ZrMo2Se8 [P-3m1, #164] by r2SCAN+D3(BJ) (remark: doubtful) -> c lattice constant 6.318 Å
TaNbPt2Zn8 [C2/m, #12] by DFT (PBEsol) -> DOS within ~0.4 eV of EF 0.562 states/eV per atom
MnCu [P4/mmm, #123] by OFR2 -> mean atomic volume 12.2 Å³/atom
RaSnF6 [R-3, #148], at 6 GPa by r2SCAN meta-GGA -> cell parameter a 7.262 Å, c lattice constant 7.293 Å, crystal density 6.860 g/cm³, average nearest-neighbor distance 2.065 Å, distance from radium to the closest atom in its first coordination shell 2.769 Å, largest Ra–ligand distance in the first coordination shell 2.887 Å
TiVGe2Si2 [C2] by DFT (PBEsol) -> room-temperature resistivity 16.4 μΩ cm
Ta3TiV2C6 [P3m1, #156] by PET-OMAD-S (machine-learned potential) -> lowest Γ-point phonon frequency excluding acoustic modes (imaginary reported as negative) 79.86 cm-1
HfCu4ZnAl2 [P4/mmm, #123] by HSE06 hybrid DFT -> computed band gap 0.00 eV
MgCdSe2 [Pmc21, #26] by DFT (PBEsol) (remark: without LO-TO splitting) -> highest-frequency Γ mode without LO–TO splitting 284 cm-1
BaY [P-3m1, #164] by DFT-LDA -> mean atomic volume 38.1 Å³/atom
HfPd2Ag [I4/mmm, #139], on the lattice of HfPd2Cu by HISS -> DOS within ~0.2 eV of EF 0.270 states/eV per atom, average Fermi velocity 7.298 10⁵ m/s
γ-MgH2, started as Pca21 by RPA@r2SCAN -> total energy with respect to the rutile-type structure 0.23 meV per atom
Ga2Al2PSb3 [Fmm2, #42] by DFT (PBEsol) (remark: doubtful) -> ε(0) 15.5
Co2GaAl [Fm-3m] by PET-OMAD-S (machine-learned potential) -> bulk modulus 182 GPa
Mg2TeSe [P4/nmm], 2 + 2 superlattice by r2SCAN meta-GGA -> electron band mass 0.27 mₑ
Pb4Hg3S6Se [R3m, #160], at 1 GPa by B3PW91 -> computed band gap 1.47 eV
WPd2Ag [P4/mmm, #123], -0.75% biaxial strain in the (001) plane by HSE06 hybrid DFT -> lowest Γ-point phonon frequency excluding acoustic modes (imaginary reported as negative) 87.71 cm-1